{"compound": "Al2RhTa3O6F12", "space_group": "P-3", "method": "r2SCAN+rVV10", "formation enthalpy [eV/atom]": -3.23}
{"compound": "Sr3Mg4Zn2N6", "space_group": "C2/m", "method": "r2SCAN", "formation enthalpy [eV/atom]": -0.73}